Computed values

[GW (G0W0 from PBE)] rock-salt magnesium sulphide: calculated smallest direct gap = 5.232 eV